ordered RhIn₀.₅Al₀.₅ (P4/mmm, tetragonal) was studied in r²SCAN, where its ρ equals 9.72 g/cm3, its decomposition energy (negative if stable) equals 25 meV/atom, its atomisation energy per atom equals 5.03 eV per atom and its D(EF) equals 0.30 per eV per atom. the CoGeSe(100) surface (P2₁/c, monoclinic) was studied in r²SCAN, where its r2SCAN energy change on adsorption of H₂ without dissociation equals -0.59 eV. ReMo₁₁Al₈N₂₄ (Pmm2, orthorhombic) was studied in r²SCAN, where its ρ equals 7.01 g/cm3, its decomposition energy (negative if stable) equals 17 meV/atom, its atomisation energy per atom equals 5.77 eV per atom and its D(EF) equals 0.11 per eV per atom. Within r²SCAN, Sc₃Gd₁₃O₂₄ (R-3, rhombohedral) is found to have a volume per atom of 15.0 Å3/atom. Within r²SCAN, InAcO₃ (Pnma, orthorhombic) (remark: without LO-TO splitting) is found to have a highest Γ-point phonon frequency of 620 1/cm. Within r²SCAN, the WCa₄O₇(001) surface (P2₁, monoclinic) (remark: on (001), next to Ca and O) is found to have an adsorption energy ΔE_ads of H₂ dissociated into neighboring fragments, calculated with r2SCAN of -0.74 eV. the W₂Ti₃N₆(0001) surface (R-3m, rhombohedral) was studied in r²SCAN, where its surface energy σ equals 0.05 J m-2. Within r²SCAN, Hf₂PbCs₂O₆ (I4/mmm, tetragonal) is found to have a volume per atom of 18.5 Å3/atom. Within r²SCAN, Pt₂RhNi₃ (P4/mmm, tetragonal) is found to have a ρ of 14.34 g/cm3, a decomposition energy (negative if stable) of 21 meV/atom, an atomisation energy per atom of 5.20 eV per atom and a D(EF) of 0.94 per eV per atom. Within r²SCAN+rVV10, the Al₂La₃CsSi₂Te₂(0001) surface (R-3m, rhombohedral) is found to have an electron work function of 0.95 eV. Within r²SCAN, Pd₂FeSc (I4/mmm, tetragonal) (remark: the magnetic order is undecided) is found to have a maximum local moment m_max of 3.26 μB, a saturation magnetization of 0.61 T and a spin polarization ratio at the Fermi energy (absolute value) of 34 %. Within a search for hops corrected in HSE06 (with a learned potential, which alone relaxed some or all structures), Sc₂GeO₅ (P-1, triclinic) (ion: Cu, by: interstitial, directions: 1) is found to have a HSE06 migration barrier of interstitial Cu along the lowest-energy path of 0.87 eV. Si11C13 (P63cm) was studied in a calculation of effective masses (r²SCAN on HSE06's structure, without spin-orbit coupling), where its splitting between the top two valence bands at the VBM equals 0.00 eV. Mg₂CaAsP (P2/c, monoclinic) (carriers: holes) was studied in HSE06 with spin-orbit coupling where it matters, averaged at 300 K, over all directions, where its direction-averaged hole mass from HSE06 equals 0.47 m_e. Within r²SCAN+U, BeNiAl4O8 (Cmc21) is found to have a modulus of rigidity (G) of 139 GPa and a tensile modulus of 348 GPa. Within r²SCAN, SnSc₂Tb₂SiO (C2/m, monoclinic) is found to have a bulk modulus B0 of 93 GPa. Mo₇Al₅N₁₄ (C222₁, orthorhombic) was studied in r²SCAN, where its net spin moment equals 0.00 μB/atom. Al2Mo3N6 (P6322) was studied in r²SCAN, where its volume per atom equals 9.6 Å3/atom. ordered Rb₀.₅Li₀.₅CaI₃ (P-1, triclinic) was studied in HSE06, where its calculated energy band gap equals 5.09 eV. kawazulite (Bi₂Te₂Se) was studied in HSE06, where its calculated energy band gap equals 0.56 eV. In the lab, Bi2Te2Se (R-3m) shows a band gap of 0.29 eV (maximum of Bi2Te3-Bi2Se3 alloy series, near this composition). ordered Sr₂Ca₃O₁₃P₃ (P-1, triclinic) was studied in r²SCAN, where its calculated energy band gap equals 3.55 eV. GaZnCdAsS₂ (P3m1, trigonal) was studied in r²SCAN, where its modulus of rigidity (G) equals 30 GPa and its tensile modulus equals 79 GPa. Within r²SCAN+rVV10, NaCa3MgRu2Si2 (P4/nmm) is found to have an E_form of -0.46 eV per atom. BaLaZr3Ru2SnS (P4/nmm) was studied in r²SCAN (remark: the magnetic order is undecided), where its net spin moment equals 0.00 μB/atom.